Calculated properties

Q: What does r2SCAN meta-GGA give for the monoclinic La$_4$B$_2$N$_5$(111) surface (C2/m, #12)?
A: The surface formation energy is 1.09 J/m².

Q: What does r2SCAN meta-GGA give for the bcc Fe(111) surface (Im$\bar{3}$m, #229)?
A: The surface formation energy is 2.76 J/m².
Experiment gives Fe (Im-3m) a mean surface energy of 1.95 J/m² (in ultra high vacuum or helium).

Task: estimate the r2SCAN meta-GGA result for orthorhombic Ta$_3$AlC (Cmcm, #63).
Answer: bulk modulus 220 GPa

Q: What does r2SCAN meta-GGA give for monoclinic Sc$_6$As$_5$Se (C2/m, #12)?
A: The modulus of rigidity is 64 GPa and the E-modulus is 155 GPa.

Q: What does r2SCAN meta-GGA give for the (112) surface of ThPdGa5 (P4/mmm)?
A: The vacuum work function is 3.98 eV.

Q: What does HSE06 hybrid DFT give for monoclinic Ni$_2$Ge$_3$O$_8$ (C2/m, #12)?
A: The V/N is 10.2 Å3/atom.

Task: estimate the r²SCAN+rVV10 result for rhombohedral Y$_5$Co$_2$B$_6$ (R$\bar{3}$m, #166).
Answer: total magnetic moment per atom 0.00 Bohr magnetons per atom

Task: estimate the r2SCAN meta-GGA result for monoclinic Ca$_2$NiIrO$_6$ (P2$_1$/c, #14).
Answer: calculated E$_g$ (direct) 0.71 eV